DFT results

| formula | system | method | remark | initial-state Ga 1s binding-energy shift (relative to its element's mean in the defect-free film) [eV] | initial-state Ga 1s binding-energy shift (relative to the same atom without the defect) [eV] |
|---|---|---|---|---|---|
| amorphous Ga-Zn mixed oxide with a molar Ga-to-Zn ratio of 5:1 | Ga atom (bonded to 4 O; 3.74 Å from the defect) at interstitial H (charge -1; as H on metal; nearest metals Zn at 1.7 Å, Ga at 1.7 Å, Zn at 2.8 Å, Ga at 3.1 Å and Ga at 3.1 Å) | r2SCAN meta-GGA | not checked against measurements; a learned potential made the glass; usually not the lowest form at this charge; without the cell's charged background, about 0.2 eV higher per unit of positive charge; with the core hole its sign may differ | -0.50 | -0.06 |
| amorphous Ga-Zn mixed oxide with a molar Ga-to-Zn ratio of 2:1 | Ga atom (bonded to 4 O; 2.88 Å from the defect) at interstitial H (charge -1; as H on metal; nearest metals Ga at 1.6 Å, Ga at 2.5 Å, Ga at 2.9 Å, Ga at 3.0 Å and Ga at 3.2 Å) | r2SCAN meta-GGA | not checked against measurements; a learned potential made the glass; usually not the lowest form at this charge; without the cell's charged background, about 0.2 eV higher per unit of positive charge; with the core hole its sign may differ | 0.24 | -0.25 |
| amorphous mixed oxide of indium, gallium and zinc in the atomic proportions 1:4:1 | Ga atom (bonded to 4 O; 2.53 Å from the defect) at interstitial H (charge -1; as H on metal; nearest metals Ga at 1.7 Å, Zn at 1.9 Å, Ga at 2.5 Å, Ga at 2.6 Å and Ga at 3.2 Å) | r2SCAN meta-GGA | not checked against measurements; a learned potential made the glass; usually not the lowest form at this charge; without the cell's charged background, about 0.2 eV higher per unit of positive charge; with the core hole its sign may differ | 0.47 | 0.02 |
| Ga₂O₃ (amorphous) | Ga atom (bonded to 4 O; 3.05 Å from the defect) at an O vacancy holding one H (charge +1; as H on metal; the missing O was bonded to 3 Ga; nearest metals Ga at 1.9 Å, Ga at 2.1 Å, Ga at 2.1 Å, Ga at 3.0 Å and Ga at 3.2 Å) | r2SCAN meta-GGA | not checked against measurements; a learned potential made the glass; without the cell's charged background, about 0.2 eV higher per unit of positive charge; with the core hole its sign may differ | -0.08 | 0.07 |
| amorphous In-Ga mixed oxide with a molar In-to-Ga ratio of 1:5 | Ga atom (bonded to 4 O; 3.34 Å from the defect) at an O vacancy (charge +2; the missing O was bonded to 1 In and 2 Ga; nearest metals In at 2.3 Å, Ga at 2.5 Å, Ga at 2.9 Å, Ga at 3.1 Å and Ga at 3.3 Å) | r2SCAN meta-GGA | not checked against measurements; a learned potential made the glass; includes a lasting rearrangement of the glass; without the cell's charged background, about 0.2 eV higher per unit of positive charge; with the core hole its sign may differ | 0.25 | -0.10 |